formula  space group  theory  separation of the closest pair of atoms [angstrom]
ordered Ga0.5Al0.5P0.5Sb0.5  Cm  hybrid DFT (HSE06)  2.372
Y2RhSn  P21/m  DFT (r2SCAN)  2.786